* the reaction RuCl4* → RuCl3* + Cl* on Ru(0001) precovered with 4.9 C2H5 per nm², 1.02 nm² cell: r2SCAN+rVV10//rev-vdW-DF2 (remark: the same calculation in rev-vdW-DF2 missed its lab check on clean surfaces' barriers; the layer has a lower arrangement that the search missed; the barrier may be too high, as the path starts above the reactants' lowest state; the layer rearranges into a higher form than its reference, and a lower one may exist; the search may have missed a lower arrangement of the layer; may be bound too weakly, as this method favours another spin) ΔETS relative to the clean surface (gas-phase reference for both) 2.77 eV
* CH3CH(CH3)OH(ads) → CH3CH(CH2)OH(ads) + H(ads) on Rh(111) at a Cl precoverage of 6.0 nm⁻², simulation cell of 1.01 nm² in the surface plane: RPBE//rev-vdW-DF2 ΔETS relative to the clean surface (gas-phase reference for both) 0.38 eV